Computed values

## ScAlO3 (R3), R3 order with 71% unlike pairs
DFT (PBE) results
remark: doubtful
electron effective mass: 1.67 electron masses

## SnZrMg2S6 (R3)
DFT (PBE) results
volume: 21.6 Å³ per atom